DFT results

AlGaS4Sr (P4/nbm, tetragonal), using the SrGaAlSe4 cell parameters by DFT (PBEsol) → static dielectric constant 11.4
Al2Ga2N3P (P3m1, trigonal), +2.4% [1-100] uniaxial strain, lateral dimensions fixed by DFT (PBEsol) → mean distance to the nearest neighbour 1.991 Å, shortest distance from P to its first shell of neighbours 2.216 Å, longest distance from P to its first shell of neighbours 2.393 Å
H2HfSe (R3m, rhombohedral) by HSE12s → calculated band gap 1.13 eV
V2Ru3Zn (P4/mmm), -0.8% uniaxial strain along [001] by AM05 → density of states within about 0.2 eV of the Fermi level 0.672 states/eV per atom